DFT results

Calculations on the neutral lanthanum vacancy (V_La) in trigonal LaAl2Ge2 in P-3m1 (under -1.5% of biaxial strain in the (0001) plane, 45-atom cell) with PBE+D3 yield an average DOS within approximately ±0.4 eV of the Fermi level of 0.310 states/eV per atom.
With PBEsol, we obtain for theta-TaN in P-6m2 an average DOS within approximately ±0.2 eV of the Fermi level of 0.036 states/eV per atom.